DFT (PBEsol) run on amorphous W60Si15N25, melt-quenched (remark: a learned potential made the glass) finished: mass density = 14.9 g/cm3
RPBE//rev-vdW-DF2 run on surface reaction CH₂CHCH(ads) + O(ads) → CH₂CCH(ads) + OH(ads) on Rh(100) finished: activation energy relative to the separately adsorbed reactants = 1.18 eV